Simulation summary

We ran ωB97M-V/SMD//B3LYP-D4 on the first transition state in the aqueous oxidation of the Si-H bond of SiH(SiH3)2-H (a cluster model of silicon) by ClO⁻ (3 further explicit waters, etchant at 1 mol/L, multistep oxidation; at this point: Si-O forms) and found that its Si-H Wiberg bond order (bond to the leaving group) is 0.81, its IAO charge on the central Si atom is 0.30 e, its IAO atomic charge on the departing H atom is -0.23 e and its WBI of the forming Si–O bond is 0.21.